Calculations on monoclinic Sn4Se3S [Pm, no. 6] with r2SCAN+rVV10 yield a hole DOS effective mass of 0.85 m_e, an effective valence band density of states (300 K) of 2e+19 per cm³ and an energy separation ΔE to the next valence band of 0.09 eV.

With r2SCAN+rVV10, we obtain for monoclinic CaPb2O2Cl2 [C2/m, no. 12] a hole DOS effective mass of 6.1 m_e, an effective valence band density of states (300 K) of 3.8e+20 per cm³ and an energy separation ΔE to the next valence band of 0.51 eV.

Calculations on C3H2AgN3O2 [P21/c] with r2SCAN+rVV10 yield a hole DOS effective mass of 12 m_e, an effective valence band density of states (300 K) of 1e+21 per cm³ and an energy separation ΔE to the next valence band of 0.00 eV.

With r2SCAN+rVV10, we obtain for orthorhombic Al(SH)S [Cmc21, no. 36] a hole DOS effective mass of 1.7 m_e, an effective valence band density of states (300 K) of 5.5e+19 per cm³ and an energy separation ΔE to the next valence band of 0.63 eV.

With r2SCAN+rVV10, we obtain for monoclinic In5Cl4F3 [C2/m, no. 12] a hole DOS effective mass of 1.1 m_e, an effective valence band density of states (300 K) of 2.8e+19 per cm³ and an energy separation ΔE to the next valence band of 0.65 eV.

With r2SCAN+rVV10, we obtain for C7H14ClN10NdO6 [P-1] a hole DOS effective mass of 14 m_e, an effective valence band density of states (300 K) of 1.3e+21 per cm³ and an energy separation ΔE to the next valence band of 0.02 eV.

With r2SCAN+rVV10, we obtain for monoclinic Hg2TcBr8 [C2/m, no. 12] a hole DOS effective mass of 5.4 m_e, an effective valence band density of states (300 K) of 3.1e+20 per cm³ and an energy separation to the next valence band of the same spin of 0.02 eV.

With r2SCAN+rVV10, we obtain for triclinic TlHS4 [P-1, no. 2] a hole DOS effective mass of 3.0 m_e, an effective valence band density of states (300 K) of 1.3e+20 per cm³ and an energy separation ΔE to the next valence band of 0.30 eV.

With r2SCAN+rVV10, we obtain for BiGaSe3 [Ama2] a hole DOS effective mass of 2.5 m_e, an effective valence band density of states (300 K) of 1e+20 per cm³ and an energy separation ΔE to the next valence band of 0.17 eV.

With r2SCAN+rVV10, we obtain for monoclinic Mn2SnS6 [C2/m, no. 12] a hole DOS effective mass of 2.8 m_e, an effective valence band density of states (300 K) of 1.2e+20 per cm³ and an energy separation to the next valence band of the same spin of 0.12 eV.

With r2SCAN+rVV10, we obtain for monoclinic GdAlCl6 [C2, no. 5] a hole DOS effective mass of 4.6 m_e, an effective valence band density of states (300 K) of 2.4e+20 per cm³, an energy separation to the next valence band of the same spin of 0.11 eV and an absolute VBM↑–VBM↓ separation of 0.09 eV.

Calculations on 2MC-Sb5O7I with r2SCAN+rVV10 yield a hole DOS effective mass of 3.3 m_e, an effective valence band density of states (300 K) of 1.5e+20 per cm³ and an energy separation ΔE to the next valence band of 0.00 eV.

Calculations on monoclinic Fe2VSe3 [P21/m, no. 11] with r2SCAN+rVV10 yield a hole DOS effective mass of 1.2 m_e, an effective valence band density of states (300 K) of 3.2e+19 per cm³ and an energy separation to the next valence band of the same spin of 0.13 eV.

With r2SCAN+rVV10, we obtain for C8H24Cl4N2Pb [Cmc21] a hole DOS effective mass of 1.2 m_e, an effective valence band density of states (300 K) of 3.4e+19 per cm³ and an energy separation ΔE to the next valence band of 0.90 eV.

With r2SCAN+rVV10, we obtain for CuSbTe2 [Pnma] a hole DOS effective mass of 1.8 m_e, an effective valence band density of states (300 K) of 6.2e+19 per cm³ and an energy separation ΔE to the next valence band of 0.00 eV.

Calculations on monoclinic Mn2BrCl3 [C2/m, no. 12] with r2SCAN+U+rVV10 yield a hole DOS effective mass of 3.6 m_e, an effective valence band density of states (300 K) of 1.7e+20 per cm³ and an energy separation to the next valence band of the same spin of 0.07 eV.

With r2SCAN+rVV10, we obtain for monoclinic KNaSnS2 [C2/m, no. 12] a hole DOS effective mass of 5.0 m_e, an effective valence band density of states (300 K) of 2.8e+20 per cm³ and an energy separation ΔE to the next valence band of 0.07 eV.

With r2SCAN+rVV10, we obtain for monoclinic CuRhF5 [C2/c, no. 15] a hole DOS effective mass of 12 m_e, an effective valence band density of states (300 K) of 9.9e+20 per cm³ and an energy separation to the next valence band of the same spin of 0.01 eV.

Calculations on monoclinic CdBr [C2/m, no. 12] with r2SCAN+rVV10 yield a hole DOS effective mass of 7.9 m_e, an effective valence band density of states (300 K) of 5.6e+20 per cm³ and an energy separation ΔE to the next valence band of 1.32 eV.

With r2SCAN+rVV10, we obtain for monoclinic AgS2Cl [C2/m, no. 12] a hole DOS effective mass of 0.64 m_e, an effective valence band density of states (300 K) of 1.3e+19 per cm³ and an energy separation ΔE to the next valence band of 0.26 eV.

With r2SCAN+U+rVV10, we obtain for triclinic manganese(III) bromide (MnBr3) [P-1, no. 2] a hole DOS effective mass of 11 m_e, an effective valence band density of states (300 K) of 8.9e+20 per cm³ and an energy separation to the next valence band of the same spin of 0.10 eV.

With r2SCAN+rVV10, we obtain for FePS3 [C2/m] a hole DOS effective mass of 8.8 m_e, an effective valence band density of states (300 K) of 6.6e+20 per cm³ and an energy separation to the next valence band of the same spin of 0.03 eV.

Calculations on monoclinic ScAlCl6 [C2, no. 5] with r2SCAN+rVV10 yield a hole DOS effective mass of 3.1 m_e, an effective valence band density of states (300 K) of 1.3e+20 per cm³ and an energy separation ΔE to the next valence band of 0.07 eV.

Calculations on monoclinic InGeS3 [C2/m, no. 12] with r2SCAN+rVV10 yield a hole DOS effective mass of 2.5 m_e, an effective valence band density of states (300 K) of 1e+20 per cm³ and an energy separation ΔE to the next valence band of 0.69 eV.